First-principles data

formula & space group & case & theory & theoretical smallest direct gap [eV] \\
\hline
C4H7BrClNS2 & Cc & at 2 GPa & PBEsol+D3(BJ) & 2.362 \\